Simulation summary

Within r2SCAN+rVV10, KZr₂Se₃S (space group Cmcm, No. 63) is found to have a density of 4.00 g/cm³, an energy above competing phases of 101 meV/atom, a cohesive energy of 5.03 eV/atom and a states at Fermi level of 0.23 per eV per atom.
Li₂V₇Si₄S₁₆ (space group Pm, No. 6) was studied in r2SCAN+rVV10, where its density equals 3.19 g/cm³, its energy above competing phases equals 27 meV/atom and its cohesive energy equals 4.79 eV/atom.
Within DFT-r2SCAN, the zirconium tungsten carbide Zr₃WC₄ (space group Cmmm, No. 65) is found to have a density of 8.60 g/cm³, an energy above competing phases of 59 meV/atom, a cohesive energy of 7.67 eV/atom and a states at Fermi level of 0.31 per eV per atom.
Mo19Si5B16 (space group Pmm2) was studied in DFT-r2SCAN, where its density equals 8.13 g/cm³, its energy above competing phases equals 29 meV/atom, its cohesive energy equals 6.22 eV/atom and its states at Fermi level equals 0.32 per eV per atom.
ScTiN2 (space group P63/mmc) was studied in DFT-r2SCAN, where its density equals 4.84 g/cm³, its energy above competing phases equals 97 meV/atom, its cohesive energy equals 6.54 eV/atom and its states at Fermi level equals 0.28 per eV per atom.
the platinum germanide Pt₂Ge (space group P6₃/mmc, No. 194) was studied in DFT-r2SCAN, where its density equals 15.17 g/cm³, its energy above competing phases equals 124 meV/atom, its cohesive energy equals 5.37 eV/atom and its states at Fermi level equals 0.28 per eV per atom.
intermetallic CuAu₇ (space group I4/mmm, No. 139) was studied in DFT-r2SCAN, where its density equals 17.75 g/cm³, its energy above competing phases equals 9 meV/atom, its cohesive energy equals 3.49 eV/atom and its states at Fermi level equals 0.27 per eV per atom.
ScRu2Al (space group Fm-3m) was studied in DFT-r2SCAN, where its density equals 7.72 g/cm³, its energy above competing phases equals 35 meV/atom, its cohesive energy equals 5.65 eV/atom and its states at Fermi level equals 0.99 per eV per atom.
Within DFT-r2SCAN, La₂Gd₂Si₂O₇S₃ (space group I4₁/amd, No. 141) is found to have a density of 5.63 g/cm³, an energy above competing phases of -7 meV/atom and a cohesive energy of 6.56 eV/atom.
Within DFT-r2SCAN, the yttrium hafnium nitride YHfN₂ (space group P4/mmm, No. 123) is found to have a density of 9.49 g/cm³, an energy above competing phases of 108 meV/atom, a cohesive energy of 6.89 eV/atom and a states at Fermi level of 0.20 per eV per atom.
BaLaGaTiO₆ (space group P2₁/m, No. 11) was studied in DFT-r2SCAN, where its density equals 6.63 g/cm³ and its cohesive energy equals 6.22 eV/atom.
intermetallic PdCu₆Au₅ (space group P4/mmm, No. 123) was studied in DFT-r2SCAN, where its density equals 14.25 g/cm³, its energy above competing phases equals 39 meV/atom, its cohesive energy equals 3.76 eV/atom and its states at Fermi level equals 0.27 per eV per atom.
Within DFT-r2SCAN, ordered CuGaAl₂Te₀.₅S₄.₅ (space group P1, No. 1) is found to have a density of 3.47 g/cm³ and an energy above competing phases of 52 meV/atom.
NaBaZnAlSe₄ (space group P4/nbm, No. 125) was studied in r2SCAN+rVV10, where its density equals 4.89 g/cm³, its energy above competing phases equals 65 meV/atom and its cohesive energy equals 3.83 eV/atom.
Within DFT-r2SCAN, La₄In₂O₄Te₃ (space group I4/mmm, No. 139) is found to have a density of 6.27 g/cm³, an energy above competing phases of 56 meV/atom and a cohesive energy of 5.53 eV/atom.
NiHf7Ge16O48 (space group P2) was studied in DFT-r2SCAN, where its density equals 5.45 g/cm³, its energy above competing phases equals 99 meV/atom and its cohesive energy equals 5.69 eV/atom.
the yttrium scandium sulfide Y₂ScS₄ (space group I4/mmm, No. 139) was studied in DFT-r2SCAN, where its density equals 3.67 g/cm³, its energy above competing phases equals 71 meV/atom, its cohesive energy equals 5.71 eV/atom and its states at Fermi level equals 0.28 per eV per atom.
Within r2SCAN+rVV10, the thallium lead telluride Tl₂Pb₂Te₃ (space group R3̄m, No. 166) is found to have a density of 8.12 g/cm³ and a cohesive energy of 3.03 eV/atom.
Within r2SCAN+rVV10, K3TaTe4 (space group Cmc21) is found to have a density of 4.39 g/cm³, an energy above competing phases of 11 meV/atom and a cohesive energy of 3.57 eV/atom.
Within DFT-r2SCAN, intermetallic GdNiSn₂ (space group Pnma, No. 62) is found to have a density of 8.58 g/cm³, an energy above competing phases of -24 meV/atom, a cohesive energy of 4.38 eV/atom and a states at Fermi level of 0.37 per eV per atom.
weberite-type La₃NbO₇ (space group Pnma, No. 62) was studied in DFT-r2SCAN, where its density equals 6.20 g/cm³, its energy above competing phases equals -36 meV/atom and its cohesive energy equals 7.04 eV/atom.
Sc7W3O20 (space group P2) (no spin) was studied in r2SCAN+U, where its density equals 5.63 g/cm³.
Ta2CSeS (space group P3m1) was studied in r2SCAN+rVV10, where its density equals 9.77 g/cm³, its energy above competing phases equals -9 meV/atom, its cohesive energy equals 7.05 eV/atom and its states at Fermi level equals 0.02 per eV per atom.
Ag2BiO4 (space group P2/m) was studied in DFT-r2SCAN, where its density equals 6.97 g/cm³, its energy above competing phases equals 85 meV/atom, its cohesive energy equals 3.24 eV/atom and its states at Fermi level equals 0.09 per eV per atom.
Within DFT-r2SCAN, the tantalum molybdenum oxide Ta₁₂MoO₃₃ (space group C2, No. 5) is found to have a density of 7.31 g/cm³, an energy above competing phases of -13 meV/atom and a cohesive energy of 7.25 eV/atom.
Within DFT-r2SCAN, intermetallic Zr₂In (space group P6₃/mmc, No. 194) is found to have a density of 7.35 g/cm³, an energy above competing phases of 9 meV/atom, a cohesive energy of 4.93 eV/atom and a states at Fermi level of 1.06 per eV per atom.
intermetallic ScCu₁₄Al (space group Amm2, No. 38) was studied in DFT-r2SCAN, where its density equals 8.18 g/cm³, its energy above competing phases equals 31 meV/atom, its cohesive energy equals 3.97 eV/atom and its states at Fermi level equals 0.30 per eV per atom.
Na16Li4H2(CH3)(CN2)8(NH2) (space group P1) was studied in r2SCAN+rVV10, where its density equals 1.97 g/cm³, its energy above competing phases equals 42 meV/atom and its cohesive energy equals 4.15 eV/atom.
CuAu-ordered AgInSe₂ (space group P4̄m2, No. 115) was studied in r2SCAN+rVV10, where its density equals 5.74 g/cm³, its energy above competing phases equals 12 meV/atom and its cohesive energy equals 3.29 eV/atom. As measured, AgInSe2 (I-42d) has a cohesive energy of 3.122 eV per atom (heat of atomization). As measured, AgInSe2 (chalcopyrite, I-42d) has a density of 5.82 g/cm³ (298 K).
the manganese indium fluoride MnInF₃ (space group Pm3̄m, No. 221) was studied in r2SCAN+U, where its density equals 4.94 g/cm³ and its energy above competing phases equals 60 meV/atom.
the cobalt osmium silicide CoOs₃Si₆ (space group P4̄c2, No. 116) was studied in DFT-r2SCAN, where its density equals 9.80 g/cm³, its energy above competing phases equals 119 meV/atom, its cohesive energy equals 6.05 eV/atom and its states at Fermi level equals 0.18 per eV per atom.
Within r2SCAN+rVV10, Ta35AgTe5Se5 (space group P4) is found to have a density of 13.75 g/cm³, an energy above competing phases of 122 meV/atom, a cohesive energy of 7.12 eV/atom and a states at Fermi level of 0.77 per eV per atom.